## SrZrSe2 in P63/mmc
MS1 results
mean atomic volume: 24.8 A^3/atom

## Nb₃VCN₂ in #71
DFT-r2SCAN results
density of states N(E) averaged over approximately EF ± 0.2 eV: 0.516 states/eV per atom

## GeCSi6 in Pm
DFT-r2SCAN results
density of states N(E) averaged over approximately EF ± 0.4 eV: 0.081 states/eV per atom
highest Γ-point phonon frequency of the simulation cell: 685.0 cm⁻¹
energy of mixing ΔE_mix (reference states: GeSi₃ and CSi₃, both in space group P2/m): 13.18 meV per atom

## CsKCaH4 in I4mm
PBEsol+D3(BJ) results
c13: 7.83 GPa
c33: 40.71 GPa
c44: 7.47 GPa
Poisson's ratio (Hill): 0.244
polycrystalline longitudinal elastic wave velocity vl: 3.757 km s⁻¹
polycrystalline transverse sound velocity: 2.187 km s⁻¹